DFT results

Task: estimate the r2SCAN+rVV10 result for the reaction [C6H17N2Si]* + HfCp2Me2 → Me* + [C6H17N2Si]Hf(C5H5)2Me* (HfCp2Me2 = bis(cyclopentadienyl)dimethylhafnium) at a full inhibitor layer of bis(dimethylamino)dimethylsilane (bound by SiMe2(NMe2)2 → SiC6H17N2* + ½ H2; 1.9 per nm²) on bare Ru(0001) surface (1.57 nm² cell) (remark: an unconfirmed saddle).
Answer: Bader charge of the reacting Ru atom at the transition state 0.02 e, Bader charge of the reacting N atom at the transition state -1.42 e, Bader charge of the reacting Hf atom at the transition state 2.15 e and Bader charge of the reacting C atom at the transition state -0.41 e